When a Si dangling bond backed by C_2O in the interface region of SiO₂ on the 3C-SiC(001) substrate (0.7 Å into the 3C-SiC from interface 1, Fermi level at the VBM of 3C-SiC, against H2 molecules) is calculated with HSE06 hybrid DFT (remark: one site in one model; not checked against measurements), the formation energy of the defect in charge state +1 relative to the same site passivated by hydrogen is 0.06 eV, the formation energy of the defect in charge state 0 relative to the same site passivated by hydrogen is 1.51 eV and the formation energy of the defect in charge state -1 relative to the same site passivated by hydrogen is 4.40 eV.